DFT results

[DFT-PBEsol] Li5NiN2 (space group P-3m1, #164): enthalpy of formation = -0.4 eV atom⁻¹